Calculated properties

formula; symmetry; system; functional; result
Mg6 S5 Se1(010) slab; C2/m; film thickness 11.1 Å; HSE12s; computed smallest direct gap 2.699 eV
MgCdSSe; Pmc21; (010) surface, 21.5 Å film; PBEsol+D3; computed smallest direct gap 1.802 eV
Cd1 F1 H1 O1; Pmn21; -; r2SCAN meta-GGA; computed smallest direct gap 2.598 eV
Ag1 Cl7 Rb2(010) slab; C2/m; film thickness 6.9 Å; HSE06 hybrid DFT; computed smallest direct gap 1.964 eV
Cl1 Ga1; C2/m; atomically thin sheet, 4L; r²SCAN+D4; computed smallest direct gap 0.931 eV
Hg1 Se3 Zn2(010) slab; Cc; film thickness 6.2 Å; HSE06 hybrid DFT; computed smallest direct gap 2.278 eV
ordered In0.4Al0.6N; C2; -; DFT (PBEsol); computed smallest direct gap 1.764 eV
Br5 In1 Na4; -; (100) thin film, approx. thickness: 14 Å, orientation: {310} (parent cubic basis), substitution: Ag for outermost Na; HISS; computed smallest direct gap 3.188 eV
Cl6 Cs1 In1 Zn1(11-20) slab; P312; film thickness 6.5 Å; HSE06 hybrid DFT; computed smallest direct gap 5.036 eV
Mo2SSeTe2; Cm; sheet, 3 layers; HSE06+D3; computed smallest direct gap 1.439 eV
Pt2 Se6 Sn1; P-31m; -; HSEsol; "computed smallest direct gap 1.352 eV; hole mass (harmonic mean over directions) 0.696 m_e"
Au1 I2 Rb3; I4/mmm; -; HSE06 hybrid DFT; computed smallest direct gap 3.513 eV